Calculated properties

Crystal; Space group; Case; Method; Remark; net spin magnetic moment per cell [Bohr magnetons]; Largest atomic spin magnetic moment [Bohr magnetons]
Li2ClBr; P3m1; neutral Cl vacancy, 36-atom cell; DFT-PBEsol; -; 1; 0.041
Na₂PdC₂; P3̄m1, trigonal; Rh-on-Pd substitution, 1 out of 6; AM05; -; 0.999; 0.579
AlPO₄ (aluminum orthophosphate); I4̄, tetragonal; neutral Al vacancy defect, 30-atom simulation cell, -1% equibiaxial strain parallel to (001); DFT-PBEsol; -; 3; 0.415
β-InSe; P63/mmc; As substituting for Se, 1 in 16; PBE+rVV10L; doubtful: the moment doesn't fit the electron count, so bands are partly filled on this k-mesh; 0.556; 0.055